{"formula": "Y2Pt2Co", "sg": "Immm", "case": "at 15 GPa", "xc": "SevenNet-l3i5 (machine-learned potential)", "volume per atom [A^3/atom]": 18}
{"formula": "cubic SrMnGa3", "sg": "#221", "xc": "PBE0-1/3", "volume per atom [A^3/atom]": 22}
{"formula": "cubic WCu3", "sg": "#225", "case": "-1.2% biaxial strain parallel to (001)", "xc": "PBEsol", "volume per atom [A^3/atom]": 12}
{"formula": "CrFePt6", "sg": "P4/mmm", "case": "+1.6% biaxial strain in the (110) plane", "xc": "MACE-MPA-0 (machine-learned potential)", "volume per atom [A^3/atom]": 15}
{"formula": "TaCoNiAl", "sg": "F-43m", "xc": "PET-OMat-S (machine-learned potential)", "volume per atom [A^3/atom]": 13}
{"formula": "monoclinic YWN3", "sg": "#12", "xc": "PBEsol", "volume per atom [A^3/atom]": 14}
{"formula": "monoclinic TiTa2Se4", "sg": "#12", "xc": "PBEsol", "volume per atom [A^3/atom]": 19}
{"formula": "tetragonal MgSc2Zr", "sg": "#123", "xc": "SevenNet-l3i5 (machine-learned potential)", "remark": "doubtful: it relaxed to a cell whose proportions differ from the given one's by over 8%", "volume per atom [A^3/atom]": 25}